DFT results

According to HSE, Sc2FeGeSi (space group C2/m) has a computed VBM–CBM gap of 0.00 eV.